DFT results

[transition-state theory on optB88-vdW//r2SCAN+rVV10] bare Cu(111) surface, reaction HfCp(NMe2)3 → C11H22HfN3* + H* (by C-H scission; HfCp(NMe2)3 = (cyclopentadienyl)tris(dimethylamido)hafnium) at a full inhibitor layer of 1-hexyne (bound by BuCCH → C6H9* + ½ H2; 6.1 per nm²), in-plane cell area 1.48 nm², pressure of the gas 10 Pa (remark: not checked against measurements; a surface atom is drawn up, over an unknown barrier; from a constrained structure, not a true saddle; with estimated vibrations): Arrhenius activation energy of the reaction from the adsorbed state (250 °C) = 4.55 eV, log10 of the rate constant of the reaction from the adsorbed state in s⁻¹ (250 °C) = -31.1, log10 of the reaction probability per collision (250 °C) = -45.0